First-principles data

Task: estimate the r2SCAN+rVV10 result for CdV₂Te₄ (C2/m) (on the lattice of MgV2Te4).
Answer: max. atomic spin moment ms 2.193 μB

Task: estimate the MACE-MPA-0 (machine-learned potential) result for YTiC (P4/nmm) (on the lattice of YTiO).
Answer: min. optical phonon freq. at Γ (imag. as negative) 120.1 cm-1

Q: What does PET-OMat-S (machine-learned potential) give for La₂Ir₂Ni (Immm) (remark: without LO-TO splitting)?
A: The highest optical phonon frequency at Γ is 225 cm-1.

Q: What does r2SCAN+D3(BJ) give for SnWMoS₆ (Cm) (+2% uniaxial strain along [010])?
A: The min. optical phonon freq. at Γ (imag. as negative) is 44.75 cm-1.

Task: estimate the r2SCAN meta-GGA result for ZrTiZnIn (P4mm).
Answer: calculated density 7.134 g/cm^3, average nearest-neighbor distance ⟨dNN⟩ 2.848 Å, cell parameter a 2.996 Å, cell parameter along the c axis 8.282 Å and average nearest-neighbor distance at the 12-coordinate Zr site 3.029 Å

Q: What does DFT (PBEsol) give for Ba₂MgS₃ (Immm)?
A: The E_form is -1.79 eV atom⁻¹.

Task: estimate the HSEsol result for TiTaPtAl₃ (Amm2).
Answer: theoretical bandgap 0.00 eV

Q: What does DFT (PBEsol) give for RbCa₂BO₃Br₂ (R32) (remark: without LO-TO splitting)?
A: The highest optical phonon frequency at Γ is 1218 cm-1.

Q: What does HSE06 hybrid DFT give for ordered Hg₀.₅Zn₀.₅Te (I-42d) (at 4.5 GPa)?
A: The theoretical bandgap is 1.28 eV.

Q: What does HSE06 hybrid DFT give for BeNaAgSiSe₄ (I-4) (remark: doubtful: it includes the strain energy of another functional's geometry)?
A: The E_mix (ref. BeAg₂SiSe₄ and BeNa₂SiSe₄, both I-4) is 19.29 meV per atom.

Q: What does r2SCAN meta-GGA give for Y₃InO (Pm-3m)?
A: The Poisson's ratio (Hill) is 0.259, the longitudinal sound speed in the polycrystalline material is 5.030 km/s, the transverse sound velocity vt of the polycrystalline aggregate is 2.869 km/s and the elastic Debye temperature θD is 340.1 K.

Task: estimate the DFT (PBEsol) result for TlPS₂Se₂ (P1).
Answer: E_form -0.15 eV atom⁻¹

Task: estimate the r2SCAN+D4 result for InAl₂GaAsBi₃ (Pm).
Answer: theoretical bandgap 0.00 eV

Task: estimate the DFT (PBEsol) result for Ti₅Pd (Cmmm) (+2% uniaxial strain along [100]) (remark: without LO-TO splitting).
Answer: highest optical phonon frequency at Γ 270 cm-1

Task: estimate the HSEsol result for ordered Hf₀.₅Ti₀.₅In₀.₅Al₀.₅ (P4mm).
Answer: DOS within ~0.2 eV of EF 0.548 states/eV per atom and mean magnitude of the group velocity on the Fermi surface 4.334 10⁵ m/s

Q: What does PET-OMat-S (machine-learned potential) give for InAl3N3P (Amm2)?
A: The min. optical phonon freq. at Γ (imag. as negative) is 95.94 cm-1.

Task: estimate the DFT-LDA result for Ti3FeRh2 (P4/mmm).
Answer: DOS within ~0.4 eV of EF 0.960 states/eV per atom

Q: What does HISS give for Y₂ZnIn (P4/mmm) (+1.2% uniaxial strain along [001])?
A: The theoretical bandgap is 0.00 eV.

Task: estimate the r2SCAN+D3(BJ)-ATM result for MgGa₄O₇ (C2/c).
Answer: me* 0.33 m_e

Q: What does PET-OMat-S (machine-learned potential) give for CdAl2GeN4 (I-42m)?
A: The G_VRH is 89.70 GPa, the modulus of elasticity (Hill average) is 228.0 GPa, the second-order elastic constant C11 is 253.0 GPa, the second-order elastic constant C12 is 125.8 GPa, the second-order elastic constant C13 is 132.2 GPa and the second-order elastic constant C33 is 210.7 GPa.

Q: What does DFT (PBEsol) give for AlBAsSb (Pmm2)?
A: The bulk elastic modulus is 80 GPa.

Q: What does N12 give for ordered Sb₁.₅P₁.₅AsAl (Imm2)?
A: The DOS within ~0.2 eV of EF is 0.284 states/eV per atom.

Q: What does DFT (PBEsol) give for Pb₃SeTe₂ (P-3m1) (remark: without LO-TO splitting)?
A: The highest optical phonon frequency at Γ is 130 cm-1.

Q: What does DFT (PBEsol) give for BaAg₂TiF₈ (P2/m) (-1.5% biaxial strain in the (100) plane)?
A: The cell volume per atom is 15.4 A^3/atom.